Simulation summary

1. amorphous SiO2 after drying, with exposed, strained Si and a free OH coverage of 1.4 per nm², reaction SiH3Me → SiCH5* + H* (SiH3Me = methylsilane), supercell area of 1.45 nm²: r2SCAN+rVV10 (remark: this method missed its lab check on barriers; one patch of a glass that a learned potential made; the slab has a lower form) activation barrier (from the adsorbed state) 0.37 eV, transition-state energy (relative to the separated reactants) -0.04 eV
2. (111) surface of silicon with one F atop every top-layer Si atom, etch step (*Si)3Si• + IF5(g) → (*Si)3SiF + IF4(g) (the dangling bond taking F from IF5), cell area 1.15 nm²: HSE06-D3(BJ)//r2SCAN+rVV10 with a CCSD(T) cluster correction (remark: this method missed its lab check on barriers; semilocal DFT tends to lower or remove radicals' barriers) activation barrier (from the adsorbed state) 0.38 eV, transition-state energy (relative to the separated reactants) 0.05 eV, reverse barrier (from the adsorbed products) 1.83 eV, overall barrier (largest rise from any state to a later one, desorption included) 0.38 eV